Calculated properties

We ran r²SCAN on a Ga atom (bonded to 5 O at 1.90 to 2.02 Å) in amorphous In-Ga-Zn-O (In:Ga:Zn = 2:3:1) (defect-free, quenched sample 2) (remark: such values missed their lab check; a learned potential made the glass) and found that its NQCC C_Q for Ga-71 is 16.0 MHz and its EFG asymmetry parameter η is 0.41.
When CH$_2$C(C)CH adsorbed on the (100) facet of RuAl with Al as the terminating layer is calculated with rev-vdW-DF2 (remark: this method missed its lab check), the formation energy (reference species: CH$_4$(g), H$_2$(g)) is 5.83 eV.
We ran r2SCAN+rVV10 on rev-vdW-DF2 geometries on an ordered monolayer of the thiol C4H10S (R-SH → RS* + ½ H2, R = butyl) on bare Ag(111) substrate (4.63 molecules per nm², 1 per cell) (remark: not checked against measurements; without the metal adatoms that real thiolates bind) and found that its monolayer formation energy per molecule from the uncoated substrate and the vapor (negative values favorable) is -1.11 eV.
When tetragonal (P42/nmc) Hf$_{0.5}$Zr$_{0.5}$O$_2$ doped with 9.38 at.% Si (cation basis) (stress-free, one quasi-random Zr15Hf14Si3O64 cell) is calculated with PBEsol (remark: not checked against measurements; the tetragonal cell is distorted, and is tetragonal only on average; the cell is held, and may deform if free), the ⟨ε$_∞$⟩ is 5.17.
We ran ωB97M-V//PBE0-D3(BJ) on the gas-phase reaction SiBr2I2 → SiBrI2 + Br (remark: not checked against measurements) and found that its ΔH$_r$(T = 298 K) is 348.8 kJ mol⁻¹.
When bromine diffusing interstitially in orthorhombic TiSi$_2$ in No. 70 (at rest Br takes a site of Si and pushes that atom out, at the highest saddle for diffusion in three dimensions, Br next to 2 Ti and 6 Si, host Si displaced off the lattice sites) is calculated with r²SCAN (remark: rough, from a coarse k-mesh), the defect relaxation volume is 29.5 Å3.
When the gas-phase dissociation SbCl2(SMe) → SbCl2 + SMe is calculated with B2GP-PLYP-D3(BJ)//ωB97X-D3(BJ) (remark: not checked against measurements), the bond dissociation energy at 0 K is 2.53 eV.
When the gas-phase dissociation SnCl3(NC4H8)⁺ → SnCl3 + NC4H8⁺ (rearranged) (ligand: pyrrolidino) is calculated with ωB97M-V//ωB97X-D3(BJ) (remark: not checked against measurements; the ion is at best metastable), the 0 K dissociation energy is -0.33 eV.
When tetragonal (P42/nmc) HfO$_2$ doped with 6.25 at.% Ce (cation basis) (clamped to the polar phase's (001) plane at -1% biaxial strain, in its own lowest orientation, one quasi-random Hf30Ce2O64 cell) is calculated with r²SCAN (remark: not checked against measurements), the smallest pseudocubic lattice constant is 5.007 Å, the second-longest pseudocubic lattice parameter is 5.107 Å and the longest pseudocubic axis is 5.216 Å.
We ran RPBE//rev-vdW-DF2 on the reaction MoHO2Cl* → MoO2Cl* + H* on Mo(110) (remark: this method puts whole depositions too far uphill) and found that its reaction energy with each species adsorbed separately is -0.04 eV.
We ran r2SCAN ΔSCF on r2SCAN+rVV10 geometries on a surface Ga atom (bonded to 4 O; 2.1 Å below the adsorbate-free surface's top heavy atom) beside reacted GaMe3 (split into C2H6Ga (on O) and CH3 (on Ga)) on amorphous InGaZnO$_4$ with 6.9 OH groups/nm² (coverage 0.86 per nm²) (remark: its lab check passed, but had no case like this; one small patch, and a learned potential made the glass; the surface is metastable, as it has a lower form; its calibration, in a metal, may not carry over; other products may be lower) and found that its Ga 2p3/2 core-electron binding energy (CEBE) from the adsorbate-free substrate's vacuum level on a scale anchored to one measured line is 1122.35 eV.
When a near-interface N dangling bond back-bonded to two Si for Si$_3$N$_4$ on polar GaN faces (1.8 Å into the amorphous Si3N4 from interface 2, the N face, (000-1), of GaN against Si3N4, total charge 0, reaction: among the atoms of N• + H2, a step that breaks N-H and N-H and forms N-H) is calculated with r²SCAN (remark: one path at one site in one model; a more direct path may be much lower; more than one step, with one saddle converged; the products have a lower arrangement; only H's modes are counted; not checked against measurements), the ZPE correction to the forward barrier (H) is -0.177 eV, the ZPE correction to the forward barrier (D) is -0.125 eV, the zero-point shift of the backward barrier, protium is 0.006 eV, the ZPE correction to the reverse activation energy (D) is 0.004 eV, the ΔE$_{ZPE}$ (reaction, H) is -0.182 eV and the ZPE(final state) − ZPE(initial state), D isotope is -0.129 eV.
We ran r2SCAN on r2SCAN+rVV10 geometries on an F atom (bonded to Mo; F-Mo 1.87 Å) of intact adsorbed MoF6 on adsorbate-free Rh(111) (coverage 1.01 per nm²) (remark: a charge-transfer final state, so the main line may lie higher) and found that its Bader charge on core-ionised F, counting the hole's positive charge is 0.03 e and its Bader electrons gained by the adsorbate upon core-hole creation (overestimates the charge transfer) is 0.85.
We ran r2SCAN+rVV10 on the reaction Si-O + CH3OH → Si-OCH3 + H-O of one molecule with one Si-O bond in amorphous SiO$_2$ network (at one 1.61 Å bond picked as typical, with the attacked Si bonded to 4 O, and the leaving O to 2 Si at an angle of 158° to the bond) (remark: this method missed its lab check on reaction energies; a learned potential made the glass) and found that its ΔG$_{rxn}$ (25 °C, each gas at 1 bar) is 1.04 eV, its ΔG$_{rxn}$ (400 °C, each gas at 1 bar) is 1.73 eV and its ΔG$_{rxn}$ (900 °C, each gas at 1 bar) is 2.60 eV.
We ran r²SCAN on the asymmetric 71° grain boundary (1 0 1)/(-4 3 -5) in D022 Al3Ti (remark: not checked against measurements) and found that its grain boundary formation energy is 1.43 J m-2.
We ran r2SCAN+rVV10 on SiCl$_2$ on H-precovered Ru(0001) at one monolayer, H in fcc hollows (coverage 0.99 per nm², intact) (remark: a lower site may have been missed; a bond of the surface opens) and found that its adsorbate net charge from Bader analysis is 0.59 e and its work function shift upon adsorption is 0.21 eV.